Simulation summary

Co1 Cu4 Ni1 Sn2 (No. 38) ((1,1) superlattice) was studied in PBE, where its mass density equals 9.107 g/cm³, its mean distance to the closest neighbouring atom equals 2.577 Å, its cell parameter a equals 4.321 Å, its b equals 5.354 Å, its c-axis lattice parameter equals 9.603 Å and its average distance from Ni to its 12 nearest neighbors equals 2.691 Å.
An isolated sheet of Ga1 In1 S2 (parallel-stacked bilayer, S on top of Ga) was studied in PBE+D3(BJ) (remark: doubtful), where its IP equals 5.70 eV.
An isolated sheet of Bi1 Sb1 Se1 Te2 was studied in r2SCAN+D3(BJ), where its cell parameter a equals 4.235 Å, its mean distance to the closest neighbouring atom equals 3.009 Å and its thickness d from the bottommost to the topmost atom equals 7.153 Å.
A sheet of WSSe was studied in HSE06@PBE (remark: doubtful), where its CBM depth below vacuum equals 2.92 eV.
Within RPBE, Co1 Cr1 Mn1 Rh1 (No. 123) ((2,2) superlattice) is found to have a net magnetization of 1.76 μB/atom.
cubic perovskite barium stannate was studied in PBE, where its theoretical E_g equals 0.50 eV. When it is measured, the band gap is 3.1 eV (perovskite).
Within SCAN, C1 Ge3 Pb1 Si2 Sn1 (No. 6) ((2,2) superlattice) (remark: doubtful) is found to have a DOS near E_F (about ±0.4 eV) of 0.192 states/eV per atom.
Within PBE, Al1 As2 Co2 Cu2 Ga1 (No. 6) ((1,1) superlattice) is found to have an average distance from Ga to its 8 nearest neighbors of 2.636 Å and an average distance from Al to its 8 nearest neighbors of 2.623 Å.
Ba1 O6 Sn1 Sr1 Ta1 (No. 99) ((1,1) superlattice) was studied in r2SCAN, where its V/N equals 14.0 Å^3/atom.
An isolated sheet of Sb2 Se1 Te2 (bilayer, parallel stacking, Se above subsurface Te) was studied in LDA, where its theoretical E_g equals 0.32 eV.
Within HSE06, an isolated sheet of bismuth selenide (bilayer, 0° twist, Se over deeper-lying Se) is found to have a theoretical E_g of 0.92 eV.
Within PBEsol, In1 S1 Se1 Ta1 (No. 26) ((2,2) superlattice) is found to have a formation enthalpy of -0.80 eV atom⁻¹.